First-principles data

crystal & symmetry & case & method & remark & result & experimental value \\
\hline
Cd8O2Se5S & P1 & - & HSE06 hybrid DFT & - & volume 24.9 Å³/atom & - \\
D022 VPd3 & I4/mmm & Nb substituting for V, 1 in 8 & r2SCAN+D3(BJ)-ATM & doubtful: it includes the strain energy of another functional's geometry & substitution energy -0.85 eV & - \\
In4BiTe3 & I4/mmm & neutral Te-on-Bi antisite, 32-atom cell, from the pure elements & r2SCAN meta-GGA & - & formation energy -0.68 eV & - \\
ordered InCl0.6I0.4 & C2/m & - & DFT-LDA & - & hole mass (harmonic mean over directions) 0.384 m_e & - \\
ordered In0.625Ga0.375Te0.5Se0.5 & Pm & S_Te center (site 4 of 4), 1 in 8 & r2SCAN+D3(BJ) & - & calculated gap between filled and empty levels 0.666 eV & - \\
Nb3S4 & P63/m & Br substituting for S (6-fold site), 1 in 16 & DFT-LDA & - & density of states within about 0.4 eV of the Fermi level 0.429 states/eV per atom & - \\
ordered Mg0.25Zn0.5Hg0.25S0.25Te0.75 & Pm & - & SOGGA & doubtful: the gap is so narrow that the bands may be inverted & mean electron effective mass 0.06 m_e & - \\
CuSbS2 & C2/c & (001) surface, 8.0 Å film & r2SCAN meta-GGA & - & electron affinity 4.39 eV & CuSbS2 (phase not stated): electron affinity 3.43 eV (measured ionisation energy minus 300 K indirect gap, XPS and optical absorption) \\
LaAuAl2 & C2/m & - & GGA-PBEsol & - & calculated band gap 0.00 eV & - \\
intermetallic Pd7In & Fm-3m & Ag_In center, 1 in 4 & optB88-vdW & doubtful: it includes the strain energy of another functional's geometry & substitution energy 1.66 eV & - \\
Ti3InN & Cmmm & - & r2SCAN meta-GGA & - & density of states within about 0.4 eV of the Fermi level 0.633 states/eV per atom & - \\
PbCd3Se2Te2 & Pm & - & mBEEF & - & calculated widest gap near the Fermi level 1.362 eV; calculated gap between filled and empty levels 1.362 eV & - \\
Mg2AuIn & P4/mmm & Ge substituting for In, 1 in 8 & r2SCAN+SOC & doubtful & substitution energy 0.38 eV & - \\
AsOF & P21 & - & PBEsol+D3(BJ) & - & calculated widest gap near the Fermi level 3.593 eV; calculated gap between filled and empty levels 3.593 eV & - \\
LaIr2GeP & P4/nmm & Va_Ir (q = 0) center (5-fold site), 30-atom cell & HSE06 hybrid DFT & - & density of states within about 0.4 eV of the Fermi level 0.349 states/eV per atom & - \\
YScGa6Al4N12 & C2 & - & GGA-PBEsol & doubtful: it relaxed to a cell whose proportions differ from the given one's by over 8% & onset of strong absorption (10 per μm) 3.632 eV; reflectance at 589 nm 19.79 %; refractive index at 589 nm 2.603; extinction coefficient at 589 nm 0.000; refractive index at 193 nm 2.444; extinction coefficient at 193 nm 1.894 & - \\
Sc2Se (scandium selenide) & P63/mmc & Zr_Sc center, 1 in 16 & DFT-LDA & - & density of states within about 0.4 eV of the Fermi level 1.291 states/eV per atom & - \\
Cd3S2Te (11-20) & P3m1 & 8.5 Å film & HSE06 hybrid DFT & - & mean distance to the nearest neighbour 2.541 Å; distance between the film's outermost nuclei 7.571 Å; shortest distance between two atoms 2.466 Å & - \\
intermetallic BaMgAu2Ga & I-4m2 & - & GGA-PBEsol & - & lowest optical phonon at the zone centre (negative if imaginary) 59.46 cm⁻¹ & - \\
Bi3SbGa2Te9 & Cm & - & r2SCAN+rVV10 & - & mean electron effective mass 0.51 m_e & - \\
intermetallic In2Cu2Sn & C2/c & - & GGA-PBEsol & - & lowest optical phonon at the zone centre (negative if imaginary) 34.86 cm⁻¹ & - \\
intermetallic Fe25Ir2 & R3m & far pair & r2SCAN meta-GGA & doubtful & net spin moment of the cell 66.99 μB & - \\
TaTi2SiC4 (11-20) & P3m1 & 4.9 Å film & r2SCAN+D3(BJ) & - & density of states within about 0.2 eV of the Fermi level 0.175 states/eV per atom & - \\
CsCl-type iron monosilicide (110) & - & 13.5 Å film & r2SCAN+rVV10 & - & density of states within about 0.2 eV of the Fermi level 0.282 states/eV per atom & - \\